amorphous SiO2 with 4.1 OH per 100 Å² of surface, MoCl5 adsorbed on a full inhibitor layer of pinacolborane (bound by HBpin + H* → BC6H12O2* + H2; 2.8 per nm²), A = 1.45 nm² per cell by r²SCAN+rVV10 (remark: one patch of a glass that a learned potential made; the reference layer relaxed to a lower form; the slab has a lower form) -> shortest distance from the molecule's Cl to an inhibitor's O 3.04 Å, height of the precursor's Mo above the undisturbed layer's top heavy atom 0.7 Å, net Bader charge of the adsorbed molecule -0.02 e